Relaxed structures from a DFT study of an O vacancy near the interface of amorphous La2O3 on amorphous HfO2

They can include metastable forms and reference structures, such as a clean host or a free molecule. Learned potentials proposed many of the starting structures, and made any amorphous part.

A periodic cell (Hf80La72O267), relaxed in HSE06:
419
Lattice="11 11 0 -11 11 0 0 0 24.8596" pbc="T T T"
La -9.015 9.172 0.109
La 1.982 9.172 0.106
La 1.199 4.683 0.292
O 4.452 6.16 0.311
Hf -1.335 7.121 0.349
La 1.2 15.684 0.289
O 4.451 17.16 0.31
O -2.698 13.176 0.367
O 8.303 13.179 0.365
Hf -1.332 18.123 0.351
O 0.585 7.385 0.862
La -3.398 10.539 0.901
La 7.604 10.539 0.905
O -10.265 10.842 0.888
O 0.732 10.843 0.887
O 0.587 18.386 0.864
La -6.6 12.94 1.097
La 4.402 12.94 1.098
O 0.324 3.023 1.499
La -3.393 4.347 1.487
O -2.132 8.52 1.467
O 0.324 14.024 1.497
La -3.391 15.351 1.483
O -2.13 19.521 1.471
O -5.078 8.589 1.574
O 5.923 8.589 1.577
O -1.489 5.633 1.728
O -1.487 16.634 1.729
O -8.106 8.556 2.062
O 2.893 8.557 2.059
O -4.969 11.596 2.267
O 6.031 11.596 2.268
O -7.219 14.762 2.392
O 3.783 14.761 2.394
La 4.041 5.962 2.841
La 4.041 16.96 2.842
La 0.775 0.776 2.989
La 0.776 11.778 2.987
O -4.619 5.713 3.057
O -4.617 16.714 3.058
La -6.426 9.766 3.217
La 4.574 9.764 3.217
O -7.733 11.808 3.171
O 3.266 11.808 3.174
La 0.783 7.948 3.299
La 0.784 18.949 3.302
La -3.289 7.691 3.429
La -3.287 18.692 3.432
O -1.484 11.185 3.467
O 9.515 11.184 3.466
O -2.846 3.473 3.559
O -2.845 14.476 3.555
La -0.366 4.261 3.689
O 1.584 5.871 3.735
La -0.367 15.264 3.686
O 1.584 16.871 3.735
La -3.429 12.248 4.019
La 7.569 12.243 4.026
O 0.998 2.573 4.544
O -1.254 7.833 4.489
O -4.406 9.37 4.505
O 6.594 9.37 4.504
O -9.909 9.981 4.472
O 1.09 9.98 4.469
O 0.996 13.576 4.541
La -7.522 13.751 4.544
La 3.476 13.751 4.546
O -1.252 18.833 4.494
O 4.271 4.936 5.031
O -7.127 8.23 5.02
O 3.874 8.224 5.013
O 4.268 15.936 5.033
La -4.423 4.525 5.279
O -5.216 13.266 5.283
O 5.779 13.264 5.287
La -4.421 15.528 5.272
La -1.128 10.061 5.667
La 9.875 10.06 5.673
O -3.685 6.66 5.82
O -3.682 17.66 5.824
O -0.928 4.367 5.865
O -0.932 15.372 5.863
La -8.331 10.486 6.205
La 2.667 10.489 6.202
O 8.421 11.847 6.199
O -2.58 11.85 6.197
La 2.603 6.407 6.325
La 2.602 17.404 6.332
La -5.321 8.262 6.528
La 5.678 8.262 6.529
O 0.658 7.572 6.612
O 0.662 18.574 6.616
La -1.414 6.535 6.659
La -1.411 17.537 6.666
O -8.166 12.939 6.759
O 2.827 12.942 6.764
La 0.501 2.639 6.921
La 0.493 13.651 6.92
O -5.899 10.491 7.136
O 5.105 10.488 7.13
O -10.425 10.886 7.145
O 0.573 10.883 7.14
La -4.433 12.251 7.432
La 6.566 12.254 7.439
O 1.693 4.531 7.643
O -1.857 8.792 7.666
O 1.688 15.536 7.653
O -1.848 19.791 7.672
O -7.972 8.825 7.823
O 3.027 8.824 7.813
O 4.299 5.884 7.877
O -4.574 14.576 7.918
O 6.436 14.588 7.903
O 4.297 16.882 7.88
La -7.09 14.523 8.245
La 3.916 14.52 8.246
La 0.641 8.92 8.513
La 0.648 19.919 8.523
O -1.451 5.808 8.954
O -1.453 16.803 8.965
O -5.119 8.141 9.1
O 5.883 8.149 9.1
O 0.342 2.442 9.374
La -6.657 10.043 9.38
La 4.341 10.05 9.374
O 0.301 13.446 9.361
O 4.513 12.422 9.536
La -3.382 4.736 9.591
O -3.645 11.198 9.585
O 7.384 11.211 9.589
O -6.53 12.423 9.581
La -3.387 15.733 9.596
La -2.984 8.957 9.667
La 8.022 8.968 9.67
La 0.647 5.008 9.866
La 0.646 16.018 9.884
La 4.03 6.691 9.961
O 1.743 7.115 9.95
O -8.925 10.403 10.027
O 2.074 10.401 10.011
La 4.028 17.688 9.967
O 1.742 18.114 9.955
O 2.861 4.056 10.309
La -1.371 11.948 10.277
La 9.665 11.95 10.285
O 2.851 15.013 10.315
O -0.785 9.6 10.392
O -0.775 20.6 10.399
O -2.487 2.982 10.609
O -2.52 13.969 10.617
La -8.909 12.513 10.688
La 2.056 12.52 10.651
O -5.218 15.125 11.181
O 5.781 15.118 11.181
La -4.831 12.819 11.337
La 6.194 12.806 11.327
O -7.091 8.603 11.533
O 3.918 8.616 11.539
La 1.355 8.804 11.712
La 1.356 19.814 11.735
O -2.989 5.62 11.933
O -2.979 16.582 11.956
O 0.029 1.45 12.208
O -3.497 9.295 12.221
O 7.536 9.285 12.217
O -0.01 12.435 12.185
O 4.441 5.966 12.317
O -0.183 7.1 12.323
O 3.763 12.663 12.319
O 4.425 16.957 12.319
O -0.174 18.071 12.317
O 0.905 4.641 12.374
O -2.646 12.01 12.439
O 8.402 12.013 12.428
O -7.212 12.723 12.387
O 0.944 15.631 12.383
La 3.175 3.995 12.678
La 3.19 14.96 12.685
La -1.571 3.27 12.894
Hf -4.688 5.119 12.896
La -1.609 14.262 12.907
Hf -4.688 16.101 12.909
La -2.298 7.521 13.08
La -2.287 18.5 13.079
O -9.089 10.608 13.213
O 1.884 10.592 13.211
Hf -6.745 7.765 13.329
Hf 4.265 7.761 13.326
O -3.929 14.206 13.392
O 7.093 14.221 13.379
O 2.277 7.419 13.522
O 2.268 18.424 13.542
Hf -3.283 10.643 13.632
Hf 7.748 10.649 13.617
O 5.919 11.697 13.596
O 6.251 7.144 13.677
O -4.759 7.156 13.668
O -5.152 11.701 13.651
Hf 0.757 6.148 13.787
Hf 0.764 17.136 13.795
Hf 0.317 0.527 14.015
Hf -7.321 11.528 14.046
Hf 0.258 11.517 13.994
Hf 3.627 11.477 13.986
O -1.276 9.986 14.074
O 9.76 9.993 14.093
O 1.817 1.966 14.445
O -6.685 9.538 14.383
O 4.324 9.536 14.385
O 1.752 12.945 14.404
O -5.901 15.314 14.468
O 5.171 15.403 14.506
O -0.429 4.62 14.681
O -0.415 15.6 14.692
O 2.283 4.907 14.833
O 2.301 15.878 14.841
O -0.785 2.048 14.866
O -3.095 5.831 14.875
O -0.821 13.025 14.859
O -3.108 16.789 14.87
O -0.677 7.306 14.974
Hf -4.786 13.288 15.005
Hf 6.281 13.323 15.004
O -0.682 18.295 14.964
O 4.245 12.997 15.104
O -3.371 8.996 15.367
O 7.642 8.978 15.369
O 4.463 7.137 15.465
O -6.545 7.158 15.468
O -3.313 11.758 15.545
Hf 1.003 3.356 15.612
O 7.682 11.742 15.551
Hf 1.022 14.335 15.606
Hf -4.462 7.101 15.761
Hf 6.564 7.09 15.768
Hf -1.253 8.991 16.043
O -8.21 10.912 15.97
O 2.786 10.886 15.975
Hf -1.245 19.969 16.033
O -2.989 3.234 16.092
Hf 3.99 4.789 16.109
O 0.036 10.855 16.096
O -2.94 14.275 16.128
Hf 4.009 15.761 16.135
O 0.038 21.879 16.118
Hf -1.541 5.536 16.178
Hf -1.576 16.447 16.196
Hf -7.015 9.131 16.375
Hf 3.99 9.131 16.389
O 5.243 11.114 16.522
O -5.743 11.163 16.458
O 2.76 3.3 16.723
Hf -1.678 12.512 16.767
Hf 9.337 12.492 16.762
O -5.66 14.006 16.83
O 2.733 14.31 16.782
O 0.335 5.813 16.93
O 5.369 14.066 16.917
O -2.316 7.261 17.04
O 0.275 16.837 16.965
O -2.351 18.207 17.025
Hf -4.124 10.29 17.059
Hf 6.881 10.258 17.064
O -0.233 2.974 17.202
O -5.102 5.58 17.19
O 2.291 8.384 17.19
O -5.201 8.506 17.189
O 5.803 8.476 17.204
Hf -7.235 12.499 17.169
Hf 3.767 12.508 17.195
O -0.234 13.986 17.191
O -5.112 16.538 17.178
O 2.287 19.392 17.181
O -2.137 10.428 17.418
O 8.867 10.426 17.419
O 3.327 5.991 17.614
Hf -9.528 10.32 17.558
Hf 1.469 10.312 17.555
O 3.324 16.99 17.61
O -0.132 8.918 17.749
O -0.133 19.91 17.741
Hf -3.953 14.671 17.837
Hf 7.08 14.695 17.845
O -2.269 4.919 18.015
O -9.15 12.324 18.093
O 1.853 12.318 18.082
O -2.296 15.886 18.057
O -7.439 10.33 18.249
O -3.192 12.777 18.189
O 7.857 12.807 18.202
Hf 1.429 6.604 18.306
O 3.542 10.315 18.27
Hf 1.417 17.609 18.305
Hf -6.183 6.254 18.947
Hf 4.822 6.253 18.945
O -0.889 12.079 18.937
O -0.873 1.06 18.965
O 1.462 4.549 19.03
O -4.712 10.307 18.998
O 6.29 10.303 19.005
O 1.45 15.56 19.035
Hf 0.638 2.669 19.121
Hf 0.64 13.678 19.114
Hf -2.098 6.538 19.189
O 8.497 8.511 19.239
O -6.333 12.698 19.162
O 4.628 12.685 19.165
Hf -2.099 17.528 19.184
O -2.499 8.518 19.26
Hf -1.128 10.024 19.313
Hf 9.877 10.009 19.315
O -4.146 6.531 19.598
O -10.065 10.287 19.577
O 0.923 10.315 19.581
O -4.148 17.531 19.593
O -0.135 6.96 19.69
O -0.14 17.97 19.701
O 4.481 4.561 19.828
O -3.945 14.438 19.849
O 4.475 15.562 19.832
Hf -6.491 10.805 19.945
O 7.05 14.438 19.851
Hf 4.505 10.788 19.953
O 2.766 6.645 20.098
O -6.202 7.942 20.08
O 4.799 7.943 20.08
O 2.762 17.648 20.099
Hf -4.307 8.61 20.155
Hf 6.697 8.606 20.156
O -1.015 3.259 20.303
Hf -2.549 12.876 20.329
Hf 8.454 12.867 20.329
O -1.007 14.255 20.304
O 1.762 2.634 20.843
Hf 2.458 4.69 20.841
O -2.434 10.808 20.785
O 8.555 10.794 20.782
O 1.765 13.635 20.833
Hf -5.711 13.853 20.791
Hf 5.285 13.852 20.79
Hf 2.456 15.692 20.842
O -7.815 9.659 21.163
O 3.179 9.652 21.164
O -1.927 5.847 21.281
O -0.642 9.121 21.262
O -1.927 16.84 21.284
O -0.641 20.126 21.268
O -5.222 9.962 21.411
O 5.774 9.951 21.419
O 0.667 5.212 21.525
Hf -9.748 9.942 21.483
Hf 1.246 9.943 21.481
O 0.666 16.214 21.528
O -4.256 12.699 21.627
O 6.742 12.696 21.625
O -6.846 12.062 21.667
O 4.154 12.057 21.67
Hf -7.368 7.647 21.845
Hf 3.634 7.647 21.847
O -3.411 7.945 21.806
O 7.597 7.941 21.804
Hf -0.17 7.024 21.939
Hf -0.172 18.026 21.938
O -7.234 14.513 22.035
O 3.764 14.51 22.035
Hf -0.873 4.033 22.264
Hf -0.873 15.036 22.265
O -4.852 15.245 22.323
O 6.143 15.242 22.32
O -1.893 2.201 22.411
O 1.556 8.12 22.429
O -1.896 13.206 22.407
O 1.558 19.121 22.43
Hf -3.62 5.944 22.515
Hf -2.399 9.573 22.528
Hf 8.599 9.573 22.531
Hf -3.617 16.943 22.522
O 3.018 5.85 22.604
O 3.017 16.848 22.604
O -5.596 6.687 22.7
O 5.407 6.689 22.702
O -9.883 11.446 22.685
O 1.117 11.444 22.687
Hf -8.492 13.02 22.807
Hf 2.509 13.018 22.807
Hf -5.986 10.709 23.128
Hf 5.015 10.709 23.133
O 0.656 3.123 23.369
O -2.583 4.393 23.423
O -1.284 8.084 23.378
O 0.658 14.122 23.366
O -2.58 15.393 23.433
O -1.285 19.082 23.38
Hf -3.715 13.571 23.494
Hf 7.286 13.571 23.492
Hf 4.532 4.77 23.629
Hf 4.531 15.769 23.628
O -0.385 5.743 23.668
O -6.875 8.821 23.661
O 4.124 8.821 23.663
O -0.384 16.743 23.671
O -4.289 9.436 23.842
O 6.713 9.434 23.844
O -1.91 10.735 23.971
O 9.092 10.734 23.975
O -7.609 11.587 24.134
O 3.391 11.587 24.136
O -4.919 11.985 24.196
O 6.083 11.984 24.197
O 3.089 3.396 24.378
O 3.09 14.394 24.378
O -3.559 6.625 24.46
O -3.558 17.625 24.467
La -0.503 1.431 24.572
La -0.504 12.432 24.572
Hf -5.298 7.746 24.655
Hf 5.702 7.746 24.658
O -5.123 14.624 24.787
O 5.878 14.624 24.786
